CeY<sub>3</sub>(BO<sub>3</sub>)<sub>4</sub> (No. 155) was studied in r²SCAN+U, where its nearest neighbours (B–O) equals 1.37 Å, its nearest neighbours (Y–O) equals 2.24 Å and its nearest neighbours (Ce–O) equals 2.49 Å.
Ca<sub>2</sub>RuIrGe<sub>2</sub> (No. 72) was studied in r2SCAN, where its nearest neighbours (Ru–Ge) equals 2.47 Å, its nearest neighbours (Ir–Ge) equals 2.52 Å and its nearest neighbours (Ca–Ir) equals 3.01 Å.
Ca2CuAg (P21/m) was studied in r2SCAN, where its nearest neighbours (Cu–Ag) equals 2.64 Å and its nearest neighbours (Ca–Ag) equals 3.09 Å.
CaMg<sub>3</sub>Ga<sub>2</sub> (No. 12) was studied in r2SCAN, where its nearest neighbours (Ga–Ga) equals 2.41 Å, its nearest neighbours (Mg–Ga) equals 2.69 Å and its nearest neighbours (Ca–Ga) equals 3.28 Å.
Within r2SCAN, La<sub>2</sub>MnGe<sub>3</sub> (No. 25) is found to have a nearest neighbours (Mn–Ge) of 2.47 Å, a nearest neighbours (Ge–Ge) of 2.51 Å and a nearest neighbours (La–Ge) of 3.27 Å.
ScZrGa<sub>6</sub> (No. 123) was studied in r2SCAN, where its nearest neighbours (Ga–Ga) equals 2.86 Å, its nearest neighbours (Sc–Ga) equals 2.87 Å and its nearest neighbours (Zr–Ga) equals 2.89 Å.
MgCrB<sub>4</sub> (No. 119) was studied in r2SCAN, where its nearest neighbours (B–B) equals 1.69 Å, its nearest neighbours (Cr–B) equals 2.28 Å and its nearest neighbours (Mg–B) equals 2.34 Å.
Ba<sub>2</sub>MnSbSe<sub>5</sub> (No. 36) was studied in r²SCAN+rVV10, where its nearest neighbours (Mn–Se) equals 2.41 Å, its nearest neighbours (Sb–Se) equals 2.61 Å and its nearest neighbours (Ba–Se) equals 3.24 Å.
Within r2SCAN, Sr2Pt3Zn5 (Ibam) is found to have a nearest neighbours (Pt–Zn) of 2.51 Å and a nearest neighbours (Sr–Zn) of 3.18 Å.
Within r²SCAN+U, Sr<sub>6</sub>MgW<sub>4</sub>O<sub>18</sub> (No. 1) is found to have a nearest neighbours (W–O) of 1.78 Å, a nearest neighbours (Mg–O) of 2.00 Å and a nearest neighbours (Sr–O) of 2.34 Å.
Within r²SCAN+U, RbSn<sub>2</sub>MoF<sub>8</sub> (No. 2) is found to have a nearest neighbours (Mo–F) of 2.05 Å, a nearest neighbours (Sn–F) of 2.16 Å and a nearest neighbours (Rb–F) of 2.71 Å.
La<sub>4</sub>SbTe<sub>3</sub> (No. 139) was studied in r²SCAN+rVV10, where its nearest neighbours (La–Sb) equals 3.19 Å and its nearest neighbours (La–Te) equals 3.24 Å.
Within r2SCAN, Mg<sub>4</sub>Au<sub>5</sub>Sb (No. 123) is found to have a nearest neighbours (Mg–Au) of 2.79 Å and a nearest neighbours (Au–Sb) of 3.13 Å.
Within r2SCAN, Mg<sub>2</sub>RuZn<sub>3</sub> (No. 166) is found to have a nearest neighbours (Zn–Zn) of 2.53 Å, a nearest neighbours (Ru–Zn) of 2.58 Å and a nearest neighbours (Mg–Zn) of 2.93 Å.
Sc<sub>5</sub>O<sub>5</sub>N (No. 12) was studied in r2SCAN, where its nearest neighbours (Sc–O) equals 2.10 Å and its nearest neighbours (Sc–N) equals 2.16 Å.
Ba<sub>2</sub>Gd<sub>2</sub>Si<sub>4</sub>O<sub>13</sub> (No. 15) was studied in r2SCAN, where its nearest neighbours (Si–O) equals 1.59 Å, its nearest neighbours (Gd–O) equals 2.29 Å and its nearest neighbours (Ba–O) equals 2.67 Å.